Calculated properties

r2SCAN meta-GGA gives WCr4 in I4/m an elastic stiffness constant C11 of 324 GPa, an elastic stiffness constant C12 of 73.5 GPa, an elastic stiffness constant C13 of 33.9 GPa, an elastic stiffness constant C33 of 338 GPa, an elastic stiffness constant C44 of 104 GPa and an elastic stiffness constant C66 of 137 GPa.
r2SCAN meta-GGA predicts that Tl3AcOs2O9 in #164 has an Ac-site V_zz of -40.8 ×10²¹ V/m² and an Ac-site field-gradient asymmetry parameter of 0.13.